{"formula": "La2Pd2Sn", "sg": "P4/mbm", "case": "(100) surface, 15.6 Å film", "xc": "r2SCAN meta-GGA", "electronic density of states near the Fermi level (within about 0.2 eV) [states/eV per atom]": 0.553}
{"formula": "InPt2U2(100) surface", "sg": "P4/mbm", "case": "3.8 Å film", "xc": "PBEsol+SOC", "remark": "not the ground state", "electronic density of states near the Fermi level (within about 0.2 eV) [states/eV per atom]": 2.529, "maximum spin magnetic moment on a single atom [μ_B]": 1.988, "maximum absolute site-resolved orbital moment m_orb [μ_B]": 2.150}
{"formula": "Cu4PdMg5(110) surface", "sg": "P4/mmm", "case": "6.6 Å film", "xc": "r2SCAN+SOC", "electronic density of states near the Fermi level (within about 0.2 eV) [states/eV per atom]": 0.368}
{"formula": "CuPtLa2Ge4(010) surface", "sg": "Amm2", "case": "10.9 Å film", "xc": "DFT (PBEsol)", "electronic density of states near the Fermi level (within about 0.2 eV) [states/eV per atom]": 0.480}
{"formula": "Al5CuNi3Ir(110) surface", "sg": "P4mm", "case": "4.1 Å film", "xc": "r2SCAN+rVV10", "electronic density of states near the Fermi level (within about 0.2 eV) [states/eV per atom]": 0.540}
{"formula": "Y3CBi(10-10) surface", "sg": "P63/mmc", "case": "17.5 Å film", "xc": "DFT (PBEsol)", "electronic density of states near the Fermi level (within about 0.2 eV) [states/eV per atom]": 1.014}
{"formula": "PdAgZn2", "sg": "P4/mmm", "case": "(110) surface, 4.0 Å film", "xc": "HSE06 hybrid DFT", "remark": "doubtful", "electronic density of states near the Fermi level (within about 0.2 eV) [states/eV per atom]": 0.302}
{"formula": "Al3Ga7(110) surface", "sg": "C2/m", "case": "15.3 Å film", "xc": "SOGGA", "electronic density of states near the Fermi level (within about 0.2 eV) [states/eV per atom]": 0.406}